Simulation summary

Within HSE, a neutral oxygen vacancy (VO) (site 7 of 9) in TiNbO4 (space group Cm, No. 8) (36 atoms per supercell, pure elements as reference) (remark: doubtful: it includes the strain energy of another functional's geometry) is found to have a formation energy of 5.99 eV.

Within DFT-LDA, a neutral aluminum vacancy (VAl) (next to 4 Al and 4 Ti) in TiRuAl2 (space group F-43m, No. 216) (32 atoms per supercell, pure elements as reference) (remark: doubtful: it includes the strain energy of another functional's geometry) is found to have a formation energy of 1.50 eV.

Within BEEF-vdW, a neutral zinc-on-magnesium antisite (ZnMg) (site 1 of 2) in Mg2Zn4SSe5 (space group P3m1, No. 156) (48 atoms per supercell, pure elements as reference) is found to have a formation energy of 1.12 eV.

Within HSE, neutral hydrogen in an interstitial position (H(i)) in Y3PtAuAgIn3 (space group P3, No. 143) (27 atoms per supercell, pure elements as reference) (remark: doubtful: it includes the strain energy of another functional's geometry) is found to have a formation energy of -0.41 eV.

Within HSE, a neutral yttrium vacancy (VY) in a sheet of YSiTe3 (40 atoms per supercell, pure elements as reference) (remark: doubtful: it includes the strain energy of another functional's geometry) is found to have a formation energy of 7.46 eV.

A neutral lanthanum vacancy (VLa) in LaPd7 (space group Fm-3m, No. 225) (32-site supercell, μ_Pd at the Pd-rich limit) was studied in BEEF-vdW (remark: doubtful: it includes the strain energy of another functional's geometry), where its formation energy equals 0.58 eV.

Within rVV10, a neutral Hf interstitial in HfTiBr6 (space group P-31m) (24-atom cell, from the pure elements) (remark: doubtful) is found to have a formation energy of 2.14 eV.

Within r²SCAN, neutral carbon in an interstitial position (C(i)) in La8Ge5As (space group I-4, No. 82) (28 atoms per supercell, pure elements as reference) is found to have a formation energy of 1.32 eV.

Within PET-OMAD-S (machine-learned potential), a neutral iridium vacancy (VIr) (next to 12 Ir) in Ir7In (space group Fm-3m, No. 225) (32-site supercell, μ_Ir at the Ir-rich limit) is found to have a formation energy of 2.96 eV.

Within r²SCAN, a neutral tin-on-cadmium antisite (SnCd) in CdSn3O4 (space group P2_1/m, No. 11) (32 atoms per supercell, pure elements as reference) (remark: doubtful: it includes the strain energy of another functional's geometry) is found to have a formation energy of -1.23 eV.

Within r²SCAN+SOC, a neutral nitrogen vacancy (VN) in Hf2ZrN (space group Pnna, No. 52) (32 atoms per supercell, pure elements as reference) (remark: doubtful: it includes the strain energy of another functional's geometry) is found to have a formation energy of 4.20 eV.

A neutral silicon vacancy (VSi) in Li2SiO3 (lithium metasilicate) (space group Cmc2_1, No. 36) (36 atoms per supercell, pure elements as reference) was studied in MACE-MPA-0 (machine-learned potential), where its formation energy equals 10.89 eV.